Computed values

rev-vdW-DF2 gives the band of the O-H stretch of weakly hydrogen-bonded OH bonded to Si (the higher in wavenumber of 2 such; one mode per cell) at the reacting site before the step Hf-O-H* + AlMe3 → Hf-O-AlMe2* + CH4 (earlier: HfCl4 binds at O-H and loses Cl as HCl, then H2O replaces the grafted group's Cl with OH, releasing HCl (three times)) on Q³ α-cristobalite SiO₂(101) surface (4.9 SiOH nm⁻²) (cell area 1.6 nm²) (remark: such values missed their lab check in r2SCAN+rVV10) a wave number (harmonic) of 3637 1/cm.